{"compound": "Sb3GaSe3STe2", "space_group": "Cm", "method": "rev-vdW-DF2", "heat of formation [eV atom⁻¹]": -0.2}
{"compound": "trigonal CaPbMg4S6O24", "space_group": "P-3, trigonal", "method": "DFT (PBE)", "heat of formation [eV atom⁻¹]": -1.9}